DFT results

tetragonal SrTiO3 in I4/mcm, Cu on the Ti site (Cu_Ti), charge -2, spin 1/2, about C1 symmetry, nucleus: Cu with 6 O at 1.98 to 2.11 Å, part of the defect and with the most spin | DD-PBE0 on HSE06 geometries (remark: transition-metal guests' couplings missed their lab check; some of the distortion may be the host's own; the orbital term is left out, and may be large) | axial hyperfine parameter b of copper-63 (A∥ = a_iso + 2b) 282 MHz
isolated neutral S–Hg diatomic system, pair energy minus the sum of the isolated-atom energies, lowest state found | scalar-relativistic PBE0 (remark: not checked against measurements) | interatomic potential at 0.3 Å 7517.5 eV | interatomic potential at 0.35 Å 5065.2 eV | interatomic potential at 0.4 Å 3523.7 eV | interatomic potential at 0.45 Å 2502.6 eV | interatomic potential at 0.5 Å 1817.1 eV | interatomic potential at 0.6 Å 1023.5 eV
gas-phase reaction BMe2(OSiMe3) → BMe2 + OSiMe3 | a collision-limit estimate on r²SCAN-D4//PBE0-D3(BJ) (remark: not checked against measurements) | log10 of the upper-bound first-order rate constant (s⁻¹) in the high-pressure limit at 200 °C -45.1 | log10 of the upper-bound first-order rate constant (s⁻¹) in the high-pressure limit at 300 °C -33.8 | log10 of the upper-bound first-order rate constant (s⁻¹) in the high-pressure limit at 400 °C -25.8
P on the Si site at the (011) twin boundary in MnP-type NiSi, area per solute atom of 0.66 nm² | r²SCAN (remark: not checked against measurements) | energy change on moving the solute from a substitutional site in bulk NiSi to the most stable segregation site -0.11 eV
Sn-O bond breaking by HF(aq) plus H3O⁺(aq) in SnO2 modeled as a Sn(OH)2F-OSn(OH)3 cluster, microsolvated by 3 additional H2O, c(preassociated etchant) = 1 mol/L, entering ligand first adds to the metal center | ωB97M-V/SMD//B3LYP-D4 (remark: this method missed its lab check; the vibrations don't confirm a saddle; includes the metal's uptake of water; the metal may hold too few waters; forms with a further bridge, which can be much lower, were left out) | Gibbs free energy of the first transition state (Sn-F bond formation and 2 H transfers) relative to the separated reactants at 25 °C -91.6 kJ mol⁻¹
aqueous half-reaction [Ir(OH)6]²⁻ + H⁺ + e⁻ ⇌ [Ir(OH)5(H2O)]²⁻ | ωB97M-V/SMD//B3LYP-D4 with no outer waters (remark: this method missed its lab check; the method's mean absolute error on like measurements is 0.49 V) | standard reduction potential E° versus the standard hydrogen electrode 0.23 V
HfCl4 adsorbed on fluorinated rutile SnO2(110) with 4.7 terminal and 4.7 bridging F per nm², molecular adsorption, coverage 0.78 nm⁻² | RPBE-D3//r²SCAN+rVV10 (remark: not checked against measurements; partly dissociated, with a bond stretched by over 18%; depends on the slab's thickness; a bond of the surface opens) | adsorbate binding energy Eb (more negative = stronger binding) -0.76 eV
hydroxylated hexagonal La2O3(0001), with 10.0 OH per nm², S atom (in C2H5S; bonded to C, and to La of the surface; accepting 4 H bonds from O) of reacted EtSH (split into C2H5S (on La) and H (on O)), coverage 0.83 per nm² | r²SCAN ΔSCF on r²SCAN+rVV10 geometries (remark: its lab check passed, but had no case like this; one of several forms of this termination; the surface is metastable, as it has a lower form; other products may be lower; a little less sure, as it converged slowly) | binding energy Eb of the sulfur 2p3/2 level with respect to the vacuum level of the surface without adsorbates (calibrated to one measured line) 164.84 eV
pristine TiN (100) facet, O atom (bonded to Mo, and to Ti of the surface; one of 2 alike) of intact adsorbed MoO2Cl2, 0.86 nm⁻² coverage | r²SCAN+rVV10 | internuclear distance of the oxygen-molybdenum bond 1.86 angstrom | distance from adsorbate O to the bonded surface Ti atom 1.92 angstrom | vertical distance above the highest heavy atom of the adsorbate-free surface 2.0 angstrom
Co_5 on graphene, most stable horizontal arrangement | r²SCAN+rVV10 | shortest intracluster Co–Co distance 2.33 angstrom | distance to the nearest surface C atom 2.02 angstrom | net atomic charge summed over the cluster, Bader method 1.29 e | Σm_Hirshfeld over the cluster atoms (spin only) 10.1 μB | binding energy of the cluster to the surface, relative to the free cluster in the same frozen geometry (positive if bound) 0.97 eV
gas-phase reaction SiBr2Cl2 → SiBrCl2 + Br | RPBE//PBE0-D3(BJ) | ΔH_rxn at 298 K 326.7 kJ mol⁻¹
polar orthorhombic (Pca21) Hf0.5Zr0.5O2 with Si on 3.12% of the cation sites and uncompensated vacancies on 1.56% of the O sites, stress-free, one quasi-random Zr16Hf15SiO63 cell | LDA (remark: not checked against measurements) | a-axis length 5.200 angstrom | unit-cell edge b 4.986 angstrom | lattice parameter c 5.019 angstrom